compound; symmetry; system; method; remark; computed band gap E_g [eV]
AlNaSiSe4; I-4; in the AgAlSiSe4 lattice; GGA-PBEsol; -; 2.3
Fe5Ti; F-43m; -; HSE; doubtful; 0.0
Ag3Au2; I4/mmm; -; GGA-PBEsol; -; 0.0
BiGaIr2Nb2; I-42d; -; HSE12s; -; 1.1
WLi2S4; I-42m; -; r²SCAN+rVV10; -; 2.0
GeCl2F3I; Cmce; 0.5 GPa; vdW-DF2; -; 1.2
SnHf2S5Se; P3m1; -; HSE06+D3(BJ); -; 1.3
ordered In0.5Al0.5P0.5As0.5; Pmm2; under uniaxial strain of +1.5% in the [001] direction; HSE06@PBE; -; 1.7